With r2SCAN, we obtain for Y on Al's site next to a vacancy of O in alpha-Al2O3 (space group R-3c) (net spin 1 μB at charge +3 and 0 μB at charge +2) (remark: one charge would lose its carrier to a band) a mass-weighted displacement ΔQ between charge states +3 and +2 of 1.40 amu^½ Å and a largest atomic displacement between the +3 and +2 charge states of 0.12 Å.